Simulation summary

When Ti$_{2}$Zr$_{2}$C$_{3}$N (space group R$\bar{3}$m, No. 166) is calculated with TPSS, the density of states within about 0.2 eV of the Fermi level is 0.241 states/eV per atom.
We ran GGA-PBEsol on RuCr$_{4}$ (space group I4/m, No. 87) (-3% biaxial strain parallel to (100), zero out-of-plane strain) and found that its density of states within about 0.2 eV of the Fermi level is 1.068 states/eV per atom, its energy relative to the unstrained cell is 47.76 meV/atom and its mean in-plane stress, positive in tension is -23.42 GPa.
When PdAg$_{6}$ (space group R$\bar{3}$, No. 148) is calculated with LDA (VWN), the density of states within about 0.2 eV of the Fermi level is 0.295 states/eV per atom.
When SnCdZn$_{2}$Ca$_{2}$Ba (space group R3m, No. 160) is calculated with r²SCAN, the density of states within about 0.2 eV of the Fermi level is 0.628 states/eV per atom, the shear modulus (Hill average) is 18.32 GPa, the Young's modulus (Hill average) is 46.11 GPa, the elastic constant C11 is 69.61 GPa, the elastic constant C12 is 22.36 GPa and the elastic constant C13 is 21.06 GPa.